Computed values

In3P2As (P3m1), (11-20) surface, 4.2 Å film by DFT-LDA -> theoretical band gap 1.56 eV
Ta2O5 (Cmmm), N_O defect (site 2 of 3), 5% N by HSE06@PBE -> theoretical gap between filled and empty levels 2.161 eV, net spin moment of the cell 1 μB, largest spin moment on one atom 0.244 μB